Computed values

La₂P₇Ru₁₂ (#174) by r²SCAN → states at the Fermi level 0.42 per eV per atom
AgBr₄CuLi (#74) by r2SCAN+U+rVV10 → states at the Fermi level 0.090 per eV per atom
Fe₂IrPt₆ (#69) by r²SCAN → states at the Fermi level 0.67 per eV per atom
BaMn₂O₇Tb₂ (#12) by r2SCAN+U → states at the Fermi level 0.087 per eV per atom
Sc4Cu3Ag (P4/mmm) by r²SCAN → states at the Fermi level 0.64 per eV per atom
Ba₅LaPd₄ (#12) by r²SCAN → states at the Fermi level 0.54 per eV per atom
BaCaGa₂Pd₂ (#164) by r²SCAN → states at the Fermi level 0.49 per eV per atom
Au₄Zr (#87) by r²SCAN → states at the Fermi level 0.30 per eV per atom
Al₃PdSc (#62) by r²SCAN → states at the Fermi level 0.44 per eV per atom
HgS (mercury sulfide) (#136) by r2SCAN+rVV10 → states at the Fermi level 0.002 per eV per atom
AgZn2GaAl (P21/m) by r²SCAN → states at the Fermi level 0.25 per eV per atom
AuGdLa₂Mg₃Pt₂ (#38) by r²SCAN → states at the Fermi level 0.69 per eV per atom
EuHg3 (P63/mmc) by r²SCAN → states at the Fermi level 0.57 per eV per atom
Mg4Pt2InGa (P-6m2) by r²SCAN → states at the Fermi level 0.30 per eV per atom
Ni₆Rh₂Zn (#12) by r²SCAN → states at the Fermi level 0.85 per eV per atom
SrCaN (C2/m) by r2SCAN+rVV10 → states at the Fermi level 0.28 per eV per atom